DFT results

rVV10 run on O10PdPtTe4 [P-1], ultrathin sheet, number of layers: 2 finished: electron affinity = 4.08 eV
HSE06@PBE run on MoSSe [P6_3mc], ultrathin sheet, number of layers: 3 (remark: doubtful) finished: electron affinity = 3.23 eV
LDA run on indium aluminum antimonide (InAlSb2) [R3m], (11-20) slab, film thickness 11.2 Å finished: electron affinity = 4.37 eV
LDA run on indium gallium selenide (InGaSe2) [P6_3mc], ultrathin sheet, number of layers: 3 (remark: doubtful) finished: electron affinity = 5.02 eV
PBE+D3(BJ) run on 4H-cadmium iodide, ultrathin sheet, number of layers: 1 finished: electron affinity = 3.85 eV
SCAN run on gallium aluminum arsenide (GaAl2As3) [Imm2], (010) slab, film thickness 18.3 Å finished: electron affinity = 4.15 eV
B3LYP run on tin bismuth telluride (SnBi2Te4), ultrathin sheet finished: electron affinity = 3.88 eV
revPBE run on Pb2SSe [R-3m], (11-20) slab, film thickness 10.6 Å finished: electron affinity = 4.15 eV